Simulation summary

1. AgMg₂AlTe₄ in I4̄2m, tetragonal, vanadium atom occupying a Mg lattice site, growth conditions most conducive to defect formation: r2SCAN+rVV10 with HSE06 band edges (remark: further charges may be stable) formation energy with Fermi level in mid gap 1.09 eV
2. wurtz-kesterite Ag₂ZnSiS₄, Si_Zn defect: DFT-HSE06 (remark: further charges may be stable) transition level above valence band (+2/0) 1.47 eV, transition level below conduction band (+2/0) 1.49 eV
3. AlVO₄ in I4̄, tetragonal, Mg_Al defect: DFT-HSE06 (remark: further charges may be stable) transition level above valence band (0/-1) 0.90 eV, transition level below conduction band (0/-1) 4.11 eV
4. Lu₃Ga₅O₁₂ garnet, Zr_Lu defect: r2SCAN with HSE06 band edges (remark: further charges may be stable) zero phonon line (hole capture at charge 0) 4.45 eV, relaxation energy (hole capture at charge 0) 0.82 eV, mean phonon energy (hole capture at charge 0) 67 meV, lower bound on the Huang Rhys factor (hole capture at charge 0) 12.2, classical barrier to nonradiative capture (hole capture at charge 0) 4.02 eV, emission peak if radiative (hole capture at charge 0) 3.63 eV
5. BaHfF₆ in Cmme, orthorhombic, Hfᵢ defect: r2SCAN with HSE06 band edges (remark: further charges may be stable) transition level above valence band (+4/+3) 5.62 eV, transition level below conduction band (+4/+3) 3.91 eV, transition level above valence band (+3/+2) 6.60 eV, transition level below conduction band (+3/+2) 2.93 eV, transition level above valence band (+2/+1) 7.13 eV, transition level below conduction band (+2/+1) 2.40 eV
6. Gd2Mo3O12 in P-421m, (001) surface, ending in O over Mo, from the bulk band edges: DFT-HSE06 electron affinity 4.8 eV
7. InSb₂Te₄ in R3̄m, rhombohedral, (0001) facet, top layer Te, then Sb: r2SCAN+rVV10 outer atoms move out from slab middle (Te) -0.01 Å
8. Ge4TeSe3 in R3m, Te vacancy, in the growth that favours it most: r2SCAN+rVV10 with HSE06 band edges (remark: further charges may be stable) formation energy with Fermi level at valence band top (charge +2) 1.34 eV